First-principles data

an extra Co atom in amorphous silicon oxycarbide with 9% C and no H, charge +2, mean over cells' lowest sites; DFT (r2SCAN) (remark: this method missed its lab check; the glass is a bond-switching model); shortest Co–X distance (X = any atom) 1.94 angstrom
added Co atom in a-In$_2$O$_3$, charge state +3, ground-state site in each structural model, averaged over models; DFT (r2SCAN) (remark: this method missed its lab check; a learned potential made the glass); shortest Co–X distance (X = any atom) 1.81 angstrom